[r²SCAN] ZrTi₄N₂ (R-3m): N quadrupolar coupling constant CQ (absolute value) = 0.048 MHz, highest NQR transition frequency for N = 0.036 MHz